At the DFT-PBEsol level, Mn2OSe in I-42d (remark: not the ground state) shows a formation energy from the elements of -0.61 eV atom⁻¹.
At the GLLB-SC level, Al2PAs in Pmc21 (+1.5% uniaxial strain along [100]) shows a calculated minimum direct band gap of 2.830 eV.
According to PET-OMat-S (machine-learned potential), Mg3Ti3In2 in Amm2 has a formation energy from the elements of -0.02 eV atom⁻¹.
According to optPBE-vdW, Ga2Al3N3P2 in R3m has a density of electronic states g(E) within roughly 0.2 eV on either side of the Fermi level of 0.067 states/eV per atom.